Computed values

## the aqueous cleavage of the Sn-O bond of Sn(OH)3-OZn(OH)(H2O)2 (a cluster model of an oxide of In, Ga, Zn or Sn, such as IGZO or ITO) by HF with H3O⁺, 3 further explicit waters, etchant at 1 mol/L, its parts already together, a path on which the metal first binds the new group
LC-ωPBE-D3(BJ)/SMD//B3LYP-D4 results
remark: this method missed its lab check; the change with temperature is unreliable; the metal has fewer neighbors than in many solids, so may react far more easily than its film; the metal may hold too few waters; ωB97M-V's barriers on metals are below measured ones; forms with a further bridge, which can be much lower, were left out
log10 k (Eyring, per bond, k in s⁻¹, 80 °C, 1 M preassociated etchant): 7.9

## hydroxylated β-Ga2O3(010), with 5.8 terminal OH and 5.8 bridging OH per nm², O atom (in C2H6GaO; bonded to H and Ga, and to Ga of the surface; accepting an H bond from O) of the adsorbed product of the step O-GaEt2* + H2O → O-GaEt(OH)* + C2H6 (earlier: GaEt3 binds at O-H and loses Et as C2H6), coverage 0.73 per nm²
PBEsol ΔSCF on r2SCAN+rVV10 geometries results
remark: not checked against measurements; the product may have lower forms
O 1s XPS peak shift in binding energy, referenced to O with 2 bonded H neighbours in H2O vapour: -2.69 eV

## thermal ALD of MoSi2 on Si-terminated hexagonal MoSi2(10-11) from MoCl5, then SiH4, doses: 10 Pa for 2 s then 100 Pa for 10 s, with 5 s purges
a mean-field microkinetic model on RPBE//rev-vdW-DF2 (worse than guessing on published processes) results
remark: this model missed its lab check; some by-products' volatility is assumed; saturation is unsure, as dense layers rebuild the surface; no growth of MoSi2; that may be false, as this functional puts deposition too far uphill; the amount may depend on the film's assumed reach
net Si growth per cycle at 300 °C: -0.061 atoms/nm²

## zircon-type hafnium(IV) silicate, Al dopant on a Si site neighboring a P dopant on a Si site, charge +1, spin 1/2, about Cs symmetry, nucleus: Hf with 8 O at 2.10 to 2.33 Å, 2.33 Å from the atom with the most spin
PBEsol on HSE06 geometries results
remark: the isotropic part lacks core polarization
isotropic component of the ¹⁷⁷Hf hyperfine tensor: -7.91 MHz
axial part (A∥ − A_iso)/2 of the ¹⁷⁷Hf hyperfine tensor: -0.37 MHz

## the gas-phase abstraction In(CH3)3 + CF3 → In(CH2)(CH3)2 + CHF3
ωB97X-D3(BJ) results
Hirshfeld charge of In in the first product: 0.58 e
interatomic distance R(C-H) of the newly created bond in the second product: 1.10 Å
MBO of the newly formed C–H bond in product 2: 0.99
q_Hirshfeld(C) in product 2: 0.21 e

## columbium carbide in Fm-3m, No. 225, Cr dopant on a Nb site, chemical potentials bounded by the elemental phases or spontaneous vacancy formation, competing compounds not considered
r²SCAN results
remark: not checked against measurements
solution energy of Cr under Nb-rich conditions, relative to bulk Cr: 0.36 eV
solution energy of Cr under C-rich conditions, relative to bulk Cr: 0.29 eV

## cristobalite-like GeSe2 in I-42d, Sn on Se's site
r2SCAN+rVV10 with HSE06 band edges results
ZPL for capture of a valence-band hole (initial charge state -2): 1.65 eV
relaxation energy for hole capture in charge state -2: 0.35 eV
average vibrational quantum for hole capture by a center of charge -2: 16 meV
lower bound to the Huang-Rhys S factor for hole capture at a centre in charge state -2: 22.1
classical activation barrier to radiationless hole capture at a centre of charge -2: 1.21 eV
emission linewidth at room temperature for hole capture by the -2 charge state: 0.32 eV

## amorphous Al2O3 surface with 7.2 OH groups per nm², band of the O-H stretch of hydrogen-bonded OH bonded to two Al (the higher in wavenumber of 2 such; one mode per cell), in-plane cell area of 1.1 nm²
GGA-PBEsol results
remark: not checked against measurements; one small patch, and a learned potential made the glass; rough, from few k-points
total in-plane IR intensity per cell (both components added): 130 km/mol